First-principles data

At the DFT-r2SCAN level, Ir1 Pd3 Pt12 (P4/mmm) shows a number of 5d electrons per iridium atom in filled states of 7.9, a centroid of the occupied Ir 5d PDOS (EF = 0) of -3.31 eV, a number of 4d electrons per palladium atom in filled states of 9.2, a centroid of the occupied Pd 4d PDOS (EF = 0) of -2.84 eV, a number of 5d electrons per platinum atom in filled states of 8.9 and a centroid of the occupied Pt 5d PDOS (EF = 0) of -3.42 eV.
According to DFT-r2SCAN, Co2GeP (P21/c) has a number of 3p electrons per phosphorus atom in filled states of 3.5 and a centroid of the occupied P 3p PDOS (EF = 0) of -5.35 eV.
At the r²SCAN+rVV10 level, As3 Cr2 Cu2 O1 (P4/nmm) shows a number of 3d electrons per chromium atom in filled states of 4.7, a centroid of the occupied Cr 3d PDOS (EF = 0) of -2.33 eV, a number of 3d electrons per copper atom in filled states of 9.7, a centroid of the occupied Cu 3d PDOS (EF = 0) of -3.42 eV, a number of 4s electrons per arsenic atom in filled states of 1.8 and a centroid of the occupied As 4s PDOS (EF = 0) of -11.09 eV.
According to r²SCAN+rVV10, Br12 Ca3 Cs4 Li1 (Im-3m) has a number of 5p electrons per cesium atom in filled states of 6.0, a centroid of the occupied Cs 5p PDOS (EF = 0) of -6.56 eV, a number of 4p electrons per bromine atom in filled states of 5.7 and a centroid of the occupied Br 4p PDOS (EF = 0) of -1.10 eV.